Ni4Si3Ge [Pm], biaxially strained by -3.6% in the (010) plane | GGA-PBE | average DOS within approximately ±0.2 eV of the Fermi level 0.271 states/eV per atom | direction-averaged in-plane stress σip (positive for tension) -5.964 GPa